Crystal	Symmetry	Functional	Result
hexagonal TaTiN₂	P6̄	PET-OMat-S (machine-learned potential)	c44 149.4 GPa
trigonal Mo₂Cr₂CN₃	P3̄m1	r²SCAN	theoretical electronic band gap 0.00 eV